Computed values

[PBEsol ΔSCF on r2SCAN+rVV10 geometries] adsorbate-free Ta(110), C atom (in CH3; bonded to 3 H, and to 3 Ta of the surface) of reacted AlMe3 (split into C2H5Al (on Ta), H (on Ta) and CH3 (on Ta)), coverage 0.81 per nm² (remark: its lab check passed, but had no case like this; other products may be lower): C 1s BE (vs. EF, one-point calibration to experiment) = 284.23 eV
[r2SCAN ΔSCF on r2SCAN+rVV10 geometries] adsorbate-free Co(0001), C atom (in CH3; bonded to 3 H, and to 3 Co of the surface) of reacted AlHMe2 (split into CH3Al (on Co), H (on Co) and CH3 (on Co)), coverage 1.19 per nm² (remark: its lab check passed, but had no case like this; other products may be lower): C 1s BE (vs. EF, one-point calibration to experiment) = 283.79 eV
[PBEsol ΔSCF on r2SCAN+rVV10 geometries] bare m-ZrO2(-111) surface, C atom (in C12H29N3Ta; bonded to N and 3 C) of reacted Ta(NtBu)(NEt2)3 (split into C12H29N3Ta (on O and Zr) and C4H10N (on Zr)), coverage 0.56 per nm² (remark: its lab check passed, but had no case like this; other products may be lower): C 1s core-level binding energy (CLBE, from the surface's pre-adsorption vacuum level, aligned to one measured peak) = 291.22 eV
[PBEsol ΔSCF on r2SCAN+rVV10 geometries] hydroxyl-covered m-HfO2(-111) with terminal OH at 2.3/nm², bridging OH at 2.3/nm² and H2O at 2.3/nm², C atom (bonded to 3 H and C) of intact adsorbed acetic acid, coverage 0.76 per nm² (remark: its lab check passed, but had no case like this; at best metastable, as a reacted form is lower): C 1s core-level binding energy (CLBE, from the surface's pre-adsorption vacuum level, aligned to one measured peak) = 290.80 eV
[HSE06 ΔSCF on r2SCAN+rVV10 geometries] amorphous Al2O3 with 7.2 OH per nm², C atom (bonded to H, 2 C and Hf; one of 8 alike) of intact adsorbed Hf(MeCp)2Me(OMe), coverage 0.45 per nm² (remark: its lab check passed, but had no case like this; one small patch, and a learned potential made the glass; the surface is metastable, as it has a lower form; a bond of the surface opens): C 1s core-level binding energy (CLBE, from the surface's pre-adsorption vacuum level, aligned to one measured peak) = 289.50 eV
[r2SCAN ΔSCF on r2SCAN+rVV10 geometries] α-cristobalite SiO2(101) slab with single (Q3) silanols at a coverage of 4.9 nm⁻², C atom (in C5H7CuO2; bonded to 3 H and C; one of 2 alike) of the adsorbed product of the step O-H* + Cu(acac)2 → O-Cu(acac)* + Hacac, coverage 0.61 per nm² (remark: its lab check passed, but had no case like this; the product may have lower forms): C 1s core-level binding energy (CLBE, from the surface's pre-adsorption vacuum level, aligned to one measured peak) = 290.90 eV
[r2SCAN ΔSCF on r2SCAN+rVV10 geometries] Ru(0001) with 1 ML of H in fcc sites, C atom (in a molecule with no bond to the surface; bonded to 2 H, C and Ga; one of 3 alike) of intact adsorbed GaEt3, coverage 0.99 per nm² (remark: its lab check passed, but had no case like this): C 1s BE (vs. EF, one-point calibration to experiment) = 283.08 eV
[RPBE ΔSCF on r2SCAN+rVV10 geometries] Ir(111) slab with a p(2×2) array of O adatoms in threefold fcc positions (¼ monolayer), C atom (in C2H7NSi; bonded to 3 H and N; one of 2 alike) of reacted SiH3(NMe2) (split into C2H7NSi (on Ir and O), H (on Ir) and OH (with O from the slab, with no bond to the surface)), coverage 0.98 per nm² (remark: its lab check passed, but had no case like this; other products may be lower): C 1s BE (vs. EF, one-point calibration to experiment) = 284.93 eV
[r2SCAN ΔSCF on r2SCAN+rVV10 geometries] AlN(10-10) surface with every topmost Al capped by one NH2 and every topmost N by one H, C atom (in C2H8AlN2; bonded to 3 H and C) of the adsorbed product of the step N-AlEt2* + N2H4 → N-AlEt(NHNH2)* + C2H6 (earlier: AlEt3 monomer binds at N-H and loses Et as C2H6), coverage 1.08 per nm² (remark: its lab check passed, but had no case like this; the product may have lower forms): C 1s core-level binding energy (CLBE, from the surface's pre-adsorption vacuum level, aligned to one measured peak) = 288.92 eV
[PBEsol ΔSCF on r2SCAN+rVV10 geometries] bare hexagonal La2O3(0001), C atom (in CHO2; bonded to H and 2 O) of reacted HCOOH (split into CHO2 (on La) and H (on O)), coverage 0.83 per nm² (remark: its lab check passed, but had no case like this; other products may be lower; a little less sure, as it converged slowly): C 1s core-level binding energy (CLBE, from the surface's pre-adsorption vacuum level, aligned to one measured peak) = 292.93 eV
[HSE06 ΔSCF on r2SCAN+rVV10 geometries] clean (110) face of TiO2 in the rutile structure, C atom (in C6H14N; bonded to 3 H and C; one of 4 alike) of the adsorbed product of the step SiH3(NiPr2) → SiH3* + NiPr2*, coverage 0.87 per nm² (remark: its lab check passed, but had no case like this; the product may have lower forms): C 1s core-level binding energy (CLBE, from the surface's pre-adsorption vacuum level, aligned to one measured peak) = 289.99 eV
[PBEsol ΔSCF on r2SCAN+rVV10 geometries] bare β-Si3N4(10-10), C atom (bonded to 3 H and C) of intact adsorbed EtOH, coverage 0.76 per nm² (remark: its lab check passed, but had no case like this; a bond of the surface opens): C 1s core-level binding energy (CLBE, from the surface's pre-adsorption vacuum level, aligned to one measured peak) = 291.26 eV